Relaxed structures from a DFT study of interstitial Au in HfZrO4 (P21)

They can include metastable forms and reference structures, such as a clean host or a free molecule. Learned potentials proposed many of the starting structures, and made any amorphous part.

A periodic cell (AuHf16O64Zr16, charge -2, atomic moments summing to 0.8 μB), relaxed in r2SCAN with forces of up to 0.28 eV/Å left:
97
Lattice="-0.0046 0 10.5321 10.0993 0 5.2652 -0.0023 10.1551 5.266" pbc="T T T"
O 2.139 0.697 1.902
Zr 1.18 2.579 2.414
O 2.87 3.243 3.308
O 5.223 1.241 3.812
O 0.161 6.383 3.831
O 0.206 1.332 3.856
O 0.208 3.872 3.994
O 2.837 0.706 4.528
O 2.877 5.815 4.533
O 7.912 0.673 4.566
Hf 3.848 2.503 5.06
Hf 1.133 0.008 5.407
Hf 6.196 0.015 5.409
Hf 1.219 5.087 5.355
O 7.194 3.209 5.914
O 2.197 3.275 5.924
O 2.165 8.376 5.961
O 4.831 1.269 6.426
O 9.886 1.329 6.443
O 4.795 6.327 6.486
O 4.852 3.792 6.653
O 2.128 0.701 7.142
O 7.208 0.76 7.124
O 2.126 5.765 7.186
O 7.126 5.717 7.252
Zr 1.173 2.523 7.696
Zr 6.234 2.533 7.71
Zr 6.213 7.614 7.736
Zr 1.13 7.694 7.704
Zr 3.822 5.07 8.029
Zr 8.917 5.134 8.015
Zr 3.868 10.137 8.003
Zr 8.907 0.139 8.087
O 2.881 3.191 8.548
O 7.951 3.32 8.534
O 2.872 8.292 8.581
O 7.935 8.297 8.615
O 5.222 1.224 9.054
O 0.197 1.271 9.12
O 5.204 6.334 9.094
O 5.205 3.757 9.24
O 0.261 3.816 9.305
O 0.453 6.376 9.261
O 0.119 8.94 9.272
O 5.231 8.869 9.325
O 2.809 0.698 9.79
O 7.906 0.999 9.81
O 2.935 5.722 9.859
O 7.873 5.823 9.905
Hf 3.851 2.468 10.315
Hf 8.926 2.649 10.337
Hf 3.871 7.603 10.365
Hf 8.914 7.639 10.372
Hf 6.122 5.014 10.548
Hf 1.124 0.03 10.681
Hf 1.216 5.092 10.747
O 7.158 3.199 11.071
O 2.135 3.202 11.17
O 2.176 8.357 11.186
O 7.246 8.386 11.266
O 10.03 6.375 11.635
O 4.851 1.196 11.652
O 9.888 1.32 11.7
O 4.85 6.356 11.693
O 4.665 3.711 11.79
O 9.952 3.852 11.873
O 4.85 8.904 11.912
O 9.871 8.963 11.905
O 7.195 0.575 12.367
O 2.153 5.791 12.448
Zr 6.203 2.487 12.877
Au 6.813 5.162 13.001
Zr 1.122 7.655 12.956
Zr 6.363 7.802 13.078
Zr 8.899 0.034 13.312
Zr 3.922 5.072 13.294
Zr 3.829 10.129 13.3
Zr 9.275 5.159 13.352
O 8.487 7.149 13.435
O 8.057 2.977 13.761
O 2.824 8.301 13.85
O 7.508 9.023 14.28
O 5.266 6.406 14.473
O 5.172 3.777 14.628
O 0.168 8.902 14.585
O 5.071 8.896 14.617
O 8.023 5.527 15.258
Hf 8.84 7.528 15.429
Hf 8.884 2.56 15.564
Hf 3.837 7.615 15.636
Hf 6.356 10.043 15.82
Hf 6.188 5.044 16.019
O 7.219 8.156 16.508
O 9.866 6.402 16.987
O 9.898 3.859 17.165
O 4.866 8.844 17.192
O 9.906 8.95 17.18

A periodic cell (AuHf32O128Zr32, charge +4, atomic moments summing to 0.9 μB), relaxed in r2SCAN:
193
Lattice="10.1016 -10.1551 -0.0009 -10.1016 -10.1551 0.0009 -10.097 0 -10.5312" pbc="T T T"
Hf -13.985 -15.234 -10.373
Hf -8.949 -15.231 -10.356
Hf -13.977 -5.073 -10.369
Hf -8.921 -5.075 -10.361
Hf -13.972 -10.154 -10.344
Hf -18.983 -10.143 -10.314
Hf -8.948 -10.144 -10.34
Hf -3.809 -10.255 -9.879
O -7.902 -17.02 -9.826
O -12.945 -11.955 -9.816
O -7.859 -11.902 -9.772
O -7.884 -6.859 -9.831
O -2.856 -6.879 -9.817
O -12.94 -6.841 -9.845
O -7.89 -1.788 -9.808
O -2.782 -12.001 -9.716
O -5.259 -3.818 -9.351
O -10.297 -13.955 -9.326
O -5.217 -13.966 -9.332
O -15.347 -8.883 -9.333
O -10.292 -8.88 -9.322
O -5.242 -8.894 -9.322
O -0.21 -8.882 -9.323
O -10.326 -3.811 -9.34
O -5.233 -16.496 -9.15
O -5.252 -6.351 -9.163
O -10.297 -16.494 -9.148
O -15.315 -11.433 -9.079
O -10.273 -11.418 -9.113
O -0.161 -11.428 -9.103
O -10.267 -6.345 -9.133
O -5.111 -11.456 -8.839
O -7.953 -19.593 -8.588
O -2.867 -14.569 -8.64
O -13.003 -14.531 -8.634
O -7.924 -14.489 -8.636
O -12.973 -9.42 -8.61
O -7.93 -9.426 -8.61
O -7.972 -4.369 -8.622
O -2.81 -9.355 -8.447
Zr -8.915 -17.745 -8.072
Zr -13.959 -12.721 -8.064
Zr -13.973 -7.603 -8.075
Zr -8.919 -7.617 -8.055
Zr -8.921 -12.68 -8.042
Zr -3.893 -7.558 -8.037
Zr -8.922 -2.547 -8.05
Zr -3.798 -12.803 -7.907
Zr -6.263 -5.094 -7.788
Zr -6.259 -15.25 -7.737
Zr -11.29 -15.22 -7.74
Zr -16.344 -10.157 -7.735
Zr -6.272 -10.163 -7.656
Zr -1.097 -10.15 -7.661
Zr -11.285 -10.141 -7.738
Zr -11.275 -5.099 -7.73
O -7.205 -17.069 -7.199
O -12.293 -11.94 -7.171
O -12.248 -6.914 -7.185
O -7.222 -6.916 -7.183
O -2.192 -6.86 -7.163
O -7.237 -1.842 -7.174
O -7.242 -11.962 -7.129
O -2.137 -11.941 -7.142
O -9.927 -13.963 -6.674
O -14.955 -8.93 -6.726
O -9.922 -8.884 -6.659
O -4.862 -8.898 -6.654
O -4.906 -3.851 -6.727
O -9.944 -3.816 -6.661
O -4.915 -14.004 -6.647
O 0.217 -8.874 -6.646
O -9.914 -16.498 -6.491
O -4.844 -16.528 -6.478
O -9.915 -11.42 -6.454
O -4.889 -6.369 -6.512
O -9.908 -6.346 -6.466
O 0.235 -11.432 -6.435
O -4.915 -1.312 -6.384
O -4.86 -11.459 -6.333
O -7.274 -14.493 -5.975
O -2.271 -14.416 -6.022
O 2.857 -9.409 -5.968
O -7.299 -4.33 -6.003
O -2.223 -4.303 -6.015
O -12.303 -9.4 -5.934
O -7.255 -9.398 -5.929
O -2.153 -9.444 -5.913
Hf -6.225 -17.792 -5.45
Hf -11.262 -12.704 -5.46
Hf -11.265 -7.607 -5.452
Hf -6.3 -2.622 -5.487
Hf -6.235 -12.696 -5.39
Hf -1.18 -12.68 -5.414
Hf -6.222 -7.62 -5.422
Hf -1.187 -7.629 -5.433
Hf -13.976 -10.196 -5.191
Hf -3.869 -5.157 -5.215
Hf -8.934 -15.243 -5.122
Hf -3.908 -15.204 -5.12
Hf -8.906 -10.166 -5.104
Hf -3.868 -10.154 -5.058
Hf 1.162 -10.117 -5.107
Hf -8.962 -5.083 -5.098
O -2.839 -16.992 -4.584
O -2.894 -6.951 -4.611
O 2.192 -6.878 -4.578
O -7.893 -6.849 -4.55
O -2.826 -1.845 -4.568
O -2.829 -11.954 -4.517
O -7.894 -11.941 -4.533
O 2.361 -11.805 -4.44
O -5.124 -19.039 -4.172
O -0.208 -13.959 -4.057
O -10.262 -8.866 -4.063
O -0.21 -8.872 -4.052
O -5.189 -3.82 -4.146
O -0.214 -3.806 -4.059
O -5.253 -13.95 -4.047
O -5.262 -8.88 -4.045
O -5.28 -16.463 -3.903
O -0.185 -16.495 -3.869
O -0.138 -11.419 -3.862
O -5.241 -6.336 -3.892
O -0.202 -6.341 -3.885
O -10.243 -11.431 -3.839
O -5.217 -11.418 -3.787
O 5.042 -11.418 -3.595
O -2.847 -4.558 -3.456
O -2.694 -19.515 -3.356
O 2.18 -14.474 -3.387
O 2.113 -9.351 -3.383
O -2.922 -14.572 -3.346
O -7.963 -14.538 -3.349
O -7.974 -9.453 -3.307
O -2.903 -9.443 -3.302
Zr -3.886 -17.587 -2.888
Zr -3.742 -2.889 -2.906
Zr -8.865 -12.724 -2.793
Zr -3.865 -12.686 -2.77
Zr 1.132 -12.706 -2.782
Zr -8.883 -7.566 -2.805
Zr -3.87 -7.601 -2.798
Zr 1.154 -7.564 -2.802
Zr -6.255 -15.206 -2.45
Zr -1.205 -15.228 -2.463
Zr 3.594 -10.246 -2.514
Zr -10.97 -10.101 -2.488
Zr -1.191 -10.142 -2.461
Zr -6.259 -5.089 -2.499
Zr -1.114 -5.107 -2.453
Zr -6.225 -10.136 -2.446
Au 6.399 -10.372 -2.008
O -2.263 -1.65 -1.974
O -2.166 -17.085 -1.902
O -7.213 -11.983 -1.9
O -2.142 -11.992 -1.911
O 2.845 -12.014 -1.853
O -7.198 -6.889 -1.917
O -2.155 -6.888 -1.916
O 2.875 -6.886 -1.91
O 5.151 -8.859 -1.661
O -4.944 -3.742 -1.454
O -4.875 -13.972 -1.392
O 0.173 -13.965 -1.401
O -4.866 -8.86 -1.39
O 0.179 -8.871 -1.402
O 0.162 -3.79 -1.375
O -9.869 -8.839 -1.343
O -4.861 -16.526 -1.227
O 0.188 -16.483 -1.207
O -9.921 -11.417 -1.189
O -4.857 -11.417 -1.161
O 0.205 -11.422 -1.183
O -4.854 -6.303 -1.219
O 0.185 -6.327 -1.203
O -2.324 -4.146 -0.862
O 5.106 -11.266 -0.81
O -2.206 -14.498 -0.705
O 2.825 -14.503 -0.71
O -7.241 -9.405 -0.674
O -2.198 -9.416 -0.687
O 2.82 -9.392 -0.732
O 2.827 -4.314 -0.712
O 7.915 -9.495 -0.583
Hf -6.218 -12.683 -0.154
Hf -1.185 -12.689 -0.161
Hf -6.209 -7.605 -0.159
Hf -1.187 -7.635 -0.166
Hf 3.83 -7.621 -0.168
Hf -1.165 -17.709 -0.133
Hf 3.796 -12.79 -0.108
Hf -1.133 -2.538 -0.113

A periodic cell (AuHf16O64Zr16, charge +4, atomic moments summing to 0.9 μB), relaxed in r2SCAN with forces of up to 0.18 eV/Å left:
97
Lattice="-0.0046 0 10.5321 10.0993 0 5.2652 -0.0023 10.1551 5.266" pbc="T T T"
Zr 1.214 2.501 2.533
O 2.818 3.187 3.509
O 5.235 1.198 3.907
O 0.211 1.253 3.871
O 0.176 6.324 3.921
O 0.158 3.771 4.15
O 2.831 0.72 4.459
O 2.889 5.763 4.893
Hf 3.855 2.35 5.185
Hf 1.01 5.11 5.483
O 2.257 8.335 6.014
O 2.417 3.503 6.116
O 7.511 3.172 6.317
O 4.952 1.14 6.475
O 10.019 1.203 6.503
O 5.072 3.655 6.821
Zr 3.734 5.146 6.829
O 2.345 0.954 7.041
O 7.268 0.66 7.199
O 7.237 5.721 7.196
O 1.908 5.753 7.322
Zr 6.289 7.536 7.632
Zr 1.246 2.566 7.811
Zr 1.176 7.596 7.814
Zr 6.304 2.388 7.907
Zr 3.947 10.122 8.013
Zr 8.887 5.062 8.149
O 4.578 6.374 8.374
O 7.924 8.341 8.615
O 2.798 8.515 8.63
O 2.923 3.321 8.777
O 7.727 3.472 9.025
O 0.199 1.264 9.128
O 5.155 1.147 9.159
O 0.05 6.352 9.185
O 5.305 8.812 9.268
O 0.17 3.8 9.422
O 0.206 8.89 9.372
O 2.758 0.659 9.665
O 5.271 3.517 9.671
O 7.865 0.857 9.78
Au 3.812 4.84 9.751
O 7.802 5.955 9.788
O 2.437 6.233 9.918
Hf 3.823 7.78 10.283
Hf 9.013 2.459 10.444
Hf 8.909 7.636 10.365
Hf 3.731 2.137 10.56
Hf 1.205 10.147 10.718
Hf 6.291 10.081 10.691
Hf 6.584 4.733 10.783
Hf 0.998 5.102 10.826
O 4.863 6.076 10.963
O 7.315 8.39 11.289
O 2.386 3.514 11.351
O 2.283 8.514 11.351
O 7.558 3.234 11.639
O 5.008 1.202 11.783
O 9.997 1.251 11.775
O 9.752 6.332 11.762
O 4.896 8.723 11.886
O 10.021 3.786 12.033
O 9.971 8.856 11.97
O 2.443 0.979 12.179
O 5.076 3.767 12.194
O 7.291 0.72 12.458
O 7.17 5.78 12.451
O 2.131 5.824 12.552
Zr 1.171 7.617 13.034
Zr 6.332 7.606 13.028
Zr 6.307 2.47 13.199
Zr 3.887 10.078 13.225
Zr 3.778 4.877 13.331
Zr 8.957 10.121 13.334
Zr 8.893 5.096 13.385
O 4.843 6.472 13.86
O 2.818 8.388 13.906
O 7.951 8.407 13.941
O 7.73 3.514 14.316
O 5.331 8.861 14.543
O 0.179 8.869 14.61
O 5.127 3.779 14.809
O 7.774 6.005 15.029
O 7.883 0.819 15.067
Hf 3.933 7.662 15.471
Hf 8.931 7.653 15.649
Hf 9.025 2.439 15.702
Hf 6.568 4.726 15.943
Hf 1.193 10.029 15.971
Hf 6.287 10.112 15.964
O 5.181 6.301 16.463
O 7.302 8.415 16.555
O 9.815 6.342 17.071
O 4.864 8.8 17.141
O 9.96 8.88 17.209
O 9.986 3.765 17.322
Zr 8.934 10.122 18.587

A periodic cell (AuHf16O64Zr16, charge +4, net moment 1 μB), relaxed in HSE06 with forces of up to 0.22 eV/Å left:
97
Lattice="-0.0046 0 10.5321 10.0993 0 5.2652 -0.0023 10.1551 5.266" pbc="T T T"
O 2.262 0.901 1.758
Zr 1.159 2.547 2.518
Zr 3.863 0.052 2.729
O 2.831 3.22 3.432
O 0.191 1.282 3.834
O 5.198 1.275 3.814
O 0.225 6.348 3.85
O 0.15 3.813 4.072
O 2.844 0.682 4.493
O 2.796 5.89 4.729
Hf 3.814 2.412 5.202
Hf 1.091 5.081 5.496
O 2.199 3.334 6.009
O 7.297 3.282 6.04
O 2.187 8.4 5.995
O 4.905 1.183 6.433
O 4.854 6.334 6.446
O 9.921 1.292 6.487
O 4.939 3.752 6.852
O 7.273 0.732 7.127
O 2.217 0.765 7.1
O 7.232 5.833 7.223
O 2.128 5.81 7.264
Zr 1.162 2.53 7.705
Zr 6.312 2.464 7.73
Zr 1.164 7.636 7.714
Zr 6.218 7.625 7.725
Zr 8.937 0.009 8.044
Zr 3.853 5.044 7.967
Zr 8.929 5.108 8.079
O 2.839 3.213 8.587
O 2.851 8.393 8.576
O 7.924 8.364 8.602
O 7.808 3.401 8.727
O 5.177 1.225 9.018
O 5.104 6.364 9.024
O 0.183 1.267 9.114
O 0.136 6.369 9.13
O 0.121 3.803 9.322
O 0.17 8.897 9.295
O 5.266 8.931 9.25
O 5.084 3.81 9.585
O 2.81 0.534 9.685
O 7.874 0.803 9.749
O 7.964 5.891 9.801
O 2.673 5.872 9.852
Hf 3.763 2.191 10.186
Hf 3.898 7.774 10.246
Hf 8.942 7.665 10.343
Hf 8.934 2.526 10.372
Hf 6.461 5.007 10.668
Hf 0.873 5.114 10.658
Hf 1.167 10.133 10.682
Hf 6.272 10.129 10.657
O 2.29 3.406 11.141
Au 3.673 4.842 11.156
O 7.268 8.366 11.244
O 7.282 3.28 11.308
O 2.221 8.368 11.261
O 4.865 6.34 11.522
O 4.905 1.332 11.674
O 9.915 1.264 11.717
O 9.876 6.375 11.757
O 4.901 8.808 11.874
O 9.914 8.912 11.91
O 9.89 3.814 11.961
O 4.98 3.974 12.311
O 7.239 0.736 12.414
O 7.214 5.834 12.432
O 2.14 5.658 12.531
Zr 6.277 7.621 13.018
Zr 1.172 7.662 13.014
Zr 6.276 2.471 13.058
Zr 3.857 10.039 13.196
Zr 8.876 5.094 13.333
Zr 3.83 5.021 13.833
O 2.918 8.225 13.833
O 7.854 3.322 13.933
O 7.908 8.37 13.878
O 5.269 6.347 14.427
O 0.206 8.893 14.541
O 5.249 8.891 14.544
O 5.133 3.78 14.866
O 7.892 0.771 15.025
O 7.922 5.828 15.111
Hf 8.892 2.5 15.618
Hf 8.893 7.66 15.625
Hf 3.891 7.689 15.666
Hf 6.248 10.147 15.931
Hf 6.283 5.069 16.044
Hf 1.113 10.136 15.966
O 7.229 8.384 16.5
O 9.864 6.392 17.048
O 9.937 3.813 17.218
O 4.857 8.92 17.174
O 9.928 8.897 17.183
Zr 8.92 10.153 18.56

A periodic cell (AuHf16O64Zr16, charge +3), relaxed in HSE06 with forces of up to 0.16 eV/Å left:
97
Lattice="-0.0046 0 10.5321 10.0993 0 5.2652 -0.0023 10.1551 5.266" pbc="T T T"
O 2.227 0.855 1.825
Zr 1.158 2.546 2.516
Zr 3.863 0.053 2.745
O 2.836 3.231 3.413
O 0.197 1.288 3.842
O 5.207 1.276 3.819
O 0.171 6.365 3.903
O 0.178 3.823 4.08
O 2.856 0.689 4.521
O 2.797 5.88 4.738
Hf 3.84 2.45 5.183
Hf 1.083 5.087 5.506
O 2.189 3.323 6.002
O 7.275 3.288 6.015
O 2.188 8.403 6.002
O 4.897 1.202 6.44
O 4.858 6.342 6.44
O 9.924 1.298 6.483
O 4.892 3.765 6.749
O 2.211 0.767 7.132
O 7.265 0.735 7.15
O 7.202 5.789 7.231
O 2.132 5.819 7.262
Zr 1.168 2.541 7.717
Zr 6.279 2.522 7.738
Zr 1.16 7.646 7.729
Zr 6.225 7.611 7.737
Zr 3.863 5.047 7.948
Zr 8.924 0.024 8.048
Zr 8.921 5.097 8.086
O 2.872 3.243 8.573
O 2.854 8.393 8.586
O 7.923 8.352 8.609
O 7.921 3.31 8.658
O 5.209 1.169 9.009
O 5.102 6.343 9.028
O 0.182 1.279 9.116
O 0.132 6.381 9.155
O 0.134 3.823 9.338
O 0.177 8.907 9.302
O 5.267 8.922 9.272
O 5.293 3.701 9.355
O 2.829 0.602 9.717
O 7.905 0.76 9.794
O 2.667 5.89 9.837
O 7.931 5.869 9.804
Hf 3.864 2.253 10.136
Hf 3.889 7.769 10.263
Hf 8.946 2.521 10.367
Hf 8.939 7.661 10.354
Hf 6.419 4.981 10.642
Hf 0.893 5.141 10.706
Hf 1.174 10.138 10.701
Hf 6.273 10.139 10.683
O 2.31 3.382 11.129
Au 3.677 4.829 11.115
O 7.279 3.26 11.28
O 2.227 8.383 11.273
O 7.257 8.363 11.251
O 4.863 6.332 11.516
O 4.899 1.327 11.672
O 9.925 1.269 11.734
O 9.867 6.378 11.785
O 4.896 8.808 11.895
O 9.913 8.917 11.924
O 9.891 3.817 11.969
O 4.979 3.951 12.247
O 7.233 0.727 12.437
O 7.209 5.815 12.425
O 2.038 5.747 12.589
Zr 1.174 7.613 13.029
Zr 6.279 7.604 13.017
Zr 6.266 2.486 13.056
Zr 3.852 10.035 13.216
Zr 8.878 5.103 13.344
Zr 3.754 5.058 13.762
O 7.871 3.312 13.918
O 2.899 8.252 13.865
O 7.907 8.369 13.875
O 5.224 6.343 14.399
O 0.192 8.903 14.568
O 5.25 8.868 14.568
O 5.146 3.791 14.781
O 7.9 0.765 15.045
O 7.891 5.849 15.09
Hf 8.896 2.513 15.624
Hf 8.892 7.675 15.626
Hf 3.89 7.687 15.673
Hf 6.251 10.135 15.944
Hf 6.257 5.07 16.006
Hf 1.13 10.15 15.969
O 7.22 8.364 16.514
O 9.798 6.388 17.05
O 9.94 3.812 17.216
O 4.858 8.914 17.196
O 9.926 8.891 17.19
Zr 8.926 10.149 18.57

A periodic cell (AuHf16O64Zr16, charge +2, net moment 1 μB), relaxed in HSE06 with forces of up to 0.14 eV/Å left:
97
Lattice="-0.0046 0 10.5321 10.0993 0 5.2652 -0.0023 10.1551 5.266" pbc="T T T"
O 2.196 0.778 1.874
Zr 1.172 2.555 2.485
Zr 3.862 0.045 2.765
O 2.862 3.249 3.379
O 0.196 1.28 3.843
O 5.217 1.278 3.83
O 0.175 6.364 3.889
O 0.19 3.822 4.062
O 2.861 0.707 4.54
O 2.83 5.857 4.684
Hf 3.846 2.481 5.163
Hf 6.263 0.009 5.424
Hf 1.112 5.09 5.476
O 2.185 3.309 5.988
O 7.256 3.279 6.005
O 2.182 8.377 5.992
O 4.888 1.243 6.449
O 9.906 1.291 6.486
O 4.853 6.352 6.468
O 4.882 3.791 6.743
O 7.252 0.735 7.163
O 2.192 0.762 7.151
O 2.15 5.812 7.219
O 7.2 5.795 7.236
Zr 1.16 2.545 7.717
Zr 6.264 2.532 7.744
Zr 1.18 7.635 7.74
Zr 6.223 7.618 7.747
Zr 3.863 5.061 7.977
Zr 8.92 0.019 8.056
Zr 8.915 5.097 8.088
O 2.869 3.248 8.575
O 7.936 3.293 8.637
O 7.926 8.346 8.608
O 2.871 8.394 8.594
O 5.194 1.174 9.022
O 0.181 1.28 9.12
O 5.128 6.336 9.076
O 0.116 6.376 9.137
O 0.141 3.825 9.324
O 0.183 8.899 9.313
O 5.266 8.913 9.288
O 5.307 3.696 9.353
O 2.829 0.59 9.738
O 7.898 0.759 9.8
O 7.925 5.857 9.82
O 2.629 5.952 9.763
Hf 3.837 2.263 10.165
Hf 3.896 7.738 10.302
Hf 8.948 2.53 10.355
Hf 8.935 7.65 10.365
Hf 6.372 5.01 10.69
Hf 0.915 5.131 10.697
Hf 1.172 10.147 10.697
Au 3.635 4.775 11.043
O 2.167 3.197 11.151
O 7.262 8.384 11.249
O 7.299 3.274 11.274
O 2.227 8.391 11.274
O 4.907 6.41 11.64
O 4.885 1.321 11.683
O 9.916 1.274 11.736
O 9.891 6.373 11.768
O 4.894 8.87 11.895
O 9.921 8.906 11.94
O 9.905 3.822 11.954
O 5.047 3.944 12.218
O 7.229 0.714 12.437
O 7.24 5.839 12.44
O 2.05 5.746 12.554
Zr 6.274 2.494 13.049
Zr 1.176 7.612 13.016
Zr 6.248 7.617 12.998
Zr 3.841 10.054 13.224
Zr 8.889 5.1 13.332
Zr 3.816 5.075 13.662
O 7.887 3.304 13.911
O 2.902 8.25 13.858
O 7.908 8.367 13.879
O 5.25 6.348 14.426
O 0.188 8.9 14.578
O 5.241 8.87 14.569
O 5.165 3.805 14.757
O 7.899 0.769 15.048
O 7.903 5.829 15.106
Hf 8.901 2.525 15.629
Hf 8.886 7.666 15.619
Hf 3.885 7.674 15.668
Hf 6.242 10.137 15.948
Hf 6.252 5.078 16.01
Hf 1.125 10.149 15.984
O 7.214 8.357 16.516
O 9.814 6.388 17.038
O 9.9 3.825 17.208
O 4.857 8.913 17.201
O 9.923 8.894 17.195
Zr 8.927 10.151 18.578

A periodic cell (AuHf16O64Zr16, charge +1), relaxed in HSE06 with forces of up to 0.21 eV/Å left:
97
Lattice="-0.0046 0 10.5321 10.0993 0 5.2652 -0.0023 10.1551 5.266" pbc="T T T"
O 2.064 0.478 2.058
Zr 1.195 2.509 2.515
O 2.879 3.299 3.328
O 5.233 1.286 3.824
O 0.184 1.311 3.876
O 0.176 6.386 3.88
O 0.187 3.849 4.07
O 2.866 0.766 4.56
O 2.883 5.825 4.635
Hf 3.87 2.544 5.113
Hf 1.172 0.046 5.434
Hf 6.266 0.028 5.406
Hf 1.158 5.114 5.454
O 2.16 8.319 5.945
O 2.186 3.307 5.968
O 7.284 3.308 5.99
O 4.887 1.273 6.418
O 9.866 1.318 6.518
O 4.845 6.357 6.512
O 4.881 3.816 6.714
O 7.243 0.735 7.153
O 2.171 0.765 7.185
O 2.155 5.799 7.231
O 7.186 5.786 7.252
Zr 6.267 2.546 7.71
Zr 1.162 2.586 7.71
Zr 1.206 7.697 7.708
Zr 6.219 7.61 7.777
Zr 8.926 0.051 8.049
Zr 3.861 5.058 8.035
Zr 8.907 5.099 8.115
Zr 3.865 10.153 8.073
O 2.884 3.207 8.569
O 7.97 3.256 8.593
O 2.907 8.333 8.619
O 7.929 8.366 8.608
O 5.257 1.138 8.971
O 0.211 1.33 9.145
O 0.083 6.476 9.091
O 5.163 6.31 9.158
O 5.294 3.711 9.329
O 0.186 3.902 9.321
O 0.194 8.947 9.307
O 5.253 8.893 9.312
O 2.919 0.432 9.746
O 7.915 0.748 9.82
O 7.899 5.827 9.843
O 2.676 5.986 9.794
Hf 3.915 2.16 10.121
Hf 8.932 2.569 10.368
Hf 8.931 7.65 10.364
Hf 3.879 7.668 10.37
Hf 0.823 5.335 10.639
Hf 1.162 0.048 10.744
Hf 6.219 5.046 10.718
Au 3.135 4.376 11.08
O 2.215 2.504 11.233
O 7.275 3.293 11.249
O 7.254 8.38 11.237
O 2.223 8.45 11.278
O 4.897 1.27 11.685
O 9.914 1.323 11.756
O 4.83 6.383 11.777
O 9.909 6.392 11.752
O 9.912 3.859 11.943
O 4.91 8.881 11.886
O 9.902 8.929 11.917
O 5.046 3.919 12.146
O 7.243 0.715 12.44
O 7.219 5.853 12.449
O 2.058 5.857 12.487
Zr 6.277 2.53 13.031
Zr 6.235 7.641 12.987
Zr 1.163 7.666 13.024
Zr 3.831 10.032 13.192
Zr 8.938 0.039 13.336
Zr 8.877 5.129 13.291
Zr 3.902 5.161 13.512
O 2.938 8.204 13.821
O 7.936 3.304 13.883
O 7.903 8.398 13.877
O 5.295 6.37 14.454
O 0.2 8.939 14.588
O 5.25 8.861 14.57
O 5.217 3.836 14.69
O 7.919 0.804 15.062
O 7.943 5.83 15.124
Hf 8.952 2.579 15.631
Hf 8.862 7.744 15.602
Hf 3.889 7.66 15.659
Hf 6.25 5.103 16.008
Hf 6.26 10.116 15.956
O 7.192 8.339 16.53
O 9.75 6.486 17.066
O 10.017 3.889 17.181
O 4.857 8.892 17.216
O 9.912 8.957 17.185

A periodic cell (AuHf16O64Zr16, net moment 1 μB), relaxed in HSE06:
97
Lattice="-0.0046 0 10.5321 10.0993 0 5.2652 -0.0023 10.1551 5.266" pbc="T T T"
O 2.047 0.431 2.126
Zr 1.205 2.477 2.437
Zr 3.877 0.008 2.82
O 2.885 3.243 3.287
O 5.236 1.294 3.84
O 0.191 1.325 3.86
O 0.188 6.401 3.883
O 0.191 3.865 4.055
O 2.885 0.75 4.589
O 2.891 5.811 4.642
Hf 3.861 2.543 5.124
Hf 6.265 0.042 5.418
Hf 1.172 0.056 5.433
Hf 1.159 5.119 5.451
O 2.168 3.297 5.953
O 7.279 3.304 5.998
O 2.167 8.302 5.953
O 4.875 1.284 6.431
O 9.764 1.291 6.545
O 4.85 6.372 6.513
O 4.876 3.826 6.735
O 7.201 0.719 7.184
O 2.159 0.771 7.203
O 2.16 5.784 7.223
O 7.199 5.805 7.249
Zr 1.138 2.592 7.71
Zr 6.247 2.551 7.738
Zr 1.229 7.695 7.719
Zr 6.224 7.624 7.767
Zr 8.914 0.043 8.055
Zr 3.861 5.066 8.064
Zr 8.925 5.108 8.11
O 2.876 3.208 8.553
O 7.966 3.274 8.588
O 2.936 8.348 8.611
O 7.938 8.364 8.608
O 5.212 1.157 8.992
O 0.158 1.333 9.11
O 0.088 6.474 9.096
O 5.177 6.318 9.156
O 5.298 3.714 9.339
O 0.196 3.91 9.309
O 0.198 8.949 9.323
O 5.268 8.9 9.309
O 2.946 0.311 9.74
O 7.902 0.763 9.815
O 7.92 5.832 9.841
O 2.649 6.056 9.751
Hf 3.786 2.126 10.128
Hf 8.944 2.582 10.346
Hf 3.884 7.669 10.364
Hf 8.953 7.665 10.373
Hf 0.889 5.32 10.64
Hf 6.239 5.041 10.717
Hf 1.175 0.096 10.769
O 1.91 2.181 11.024
Au 3.238 4.365 11.113
O 7.295 3.282 11.245
O 7.275 8.403 11.236
O 2.241 8.477 11.289
O 4.849 1.311 11.696
O 9.906 1.327 11.74
O 4.86 6.406 11.766
O 9.924 6.398 11.753
O 9.905 3.867 11.936
O 4.923 8.888 11.88
O 9.92 8.926 11.933
O 5.165 3.984 12.229
O 7.224 0.714 12.434
O 7.255 5.882 12.438
O 2.072 5.877 12.497
Zr 6.242 7.643 12.983
Zr 1.17 7.676 13.025
Zr 6.297 2.531 13.053
Zr 3.832 10.024 13.178
Zr 8.927 0.035 13.332
Zr 8.892 5.147 13.302
Zr 3.9 5.158 13.511
O 2.967 8.162 13.8
O 7.936 3.329 13.896
O 7.918 8.38 13.879
O 5.304 6.368 14.45
O 5.271 8.864 14.56
O 0.204 8.958 14.589
O 5.195 3.837 14.729
O 7.896 0.82 15.052
O 7.936 5.834 15.13
Hf 8.961 2.589 15.636
Hf 8.87 7.731 15.612
Hf 3.891 7.669 15.652
Hf 6.247 5.103 16.017
Hf 6.233 10.15 15.951
O 7.197 8.363 16.525
O 9.783 6.477 17.063
O 10.024 3.882 17.169
O 4.862 8.915 17.206
O 9.915 8.959 17.186
